compound  symmetry  case  functional  remark  result
NaAu3ZrTe4  P-43m, cubic  neutral point defect Zr_Na, 36-atom cell  r²SCAN  doubtful: the moment doesn't fit the electron count, so bands are partly filled on this k-mesh  M_tot per cell 1.274 μ_B; largest local magnetic moment (spin contribution) 0.774 μ_B
Ir4Co  -  (0001)-oriented slab, about 11 Å thick ({111} on the underlying cubic axes), with Ru for the outermost Ir  LDA  -  mean density of states in a window of roughly ±0.2 eV centred on EF 1.410 states/eV per atom; spin polarisation near the Fermi level -2.44 %; largest local magnetic moment (spin contribution) 1.230 μ_B
In2Al4P3Sb3  P3m1, trigonal  -  PBEsol  -  c33 118.4 GPa; c44 25.22 GPa; isotropic Poisson ratio (VRH) 0.291; hardness (Vickers, empirical estimate) 4.292 GPa
Ta8Sn  I4/mmm, tetragonal  (110) facet, 6.9 Å film  r²SCAN  -  ⟨dNN⟩ 2.820 Å; vertical distance between the film's topmost and bottommost nuclei 4.748 Å; shortest nearest-neighbor distance 2.796 Å